Simulation summary

r²SCAN+rVV10 gives the reaction SiH3CH3(g) → SiH2CH3* + H* (dissociative adsorption) at the two atoms of one dimer (bare Si and bare Si) on otherwise Br-covered Si(001)-2×1 (2.36 nm² cell) (remark: not checked against measurements) an E_ads before reaction (negative = bound) of -0.77 eV and an E_rxn (product vs. separated reactants) of -2.46 eV.